{"formula": "(110)-oriented MoW2 surface", "sg": "I4/mmm", "case": "11.1 Å film", "xc": "HSE03", "density of states within about 0.2 eV of the Fermi energy [states/eV per atom]": 0.611}
{"formula": "SrAgAl2Si", "sg": "Imm2", "case": "(010) surface, 4.4 Å film", "xc": "DFT (PBEsol)", "density of states within about 0.2 eV of the Fermi energy [states/eV per atom]": 0.269}
{"formula": "TiSe2", "sg": "R-3m", "case": "free-standing 2D crystal, 1 layer", "xc": "optB88-vdW", "density of states within about 0.2 eV of the Fermi energy [states/eV per atom]": 0.327}
{"formula": "Zn2Ba3Ge4", "case": "(110)-oriented film, about 8 Å thick (on the ordered crystal's own axes)", "xc": "DFT (r2SCAN)", "density of states within about 0.2 eV of the Fermi energy [states/eV per atom]": 0.474}
{"formula": "(010)-oriented TiZr2N2 surface", "sg": "C2/m", "case": "4.6 Å film", "xc": "DFT (PBEsol)", "density of states within about 0.2 eV of the Fermi energy [states/eV per atom]": 0.471}
{"formula": "MnWTa2", "sg": "Pmma", "xc": "r2SCAN+rVV10", "density of states within about 0.2 eV of the Fermi energy [states/eV per atom]": 0.527}
{"formula": "(11-20)-oriented ordered YTe0.5S0.5 surface", "sg": "R3m", "case": "4.0 Å film", "xc": "r2SCAN+rVV10", "density of states within about 0.2 eV of the Fermi energy [states/eV per atom]": 0.813}
{"formula": "SnTi5", "sg": "Cmmm", "xc": "hybrid DFT (HSE06)", "density of states within about 0.2 eV of the Fermi energy [states/eV per atom]": 0.664}
{"formula": "MoTa3", "sg": "Imma", "xc": "OFR2", "density of states within about 0.2 eV of the Fermi energy [states/eV per atom]": 1.033}
{"formula": "Ag3Au2La3", "sg": "P-62m", "xc": "optPBE-vdW", "density of states within about 0.2 eV of the Fermi energy [states/eV per atom]": 0.811}
{"formula": "(11-20)-oriented Zr4Hf2Sc surface", "sg": "R-3m", "case": "7.9 Å film", "xc": "DFT (r2SCAN)", "density of states within about 0.2 eV of the Fermi energy [states/eV per atom]": 0.957}
{"formula": "AmP", "sg": "Fm-3m", "case": "(110) surface, 8.0 Å film", "xc": "hybrid DFT (HSE06)", "density of states within about 0.2 eV of the Fermi energy [states/eV per atom]": 0.433, "spin polarization around the Fermi energy [%]": 100, "highest spin moment of any atom [μB]": 5.982}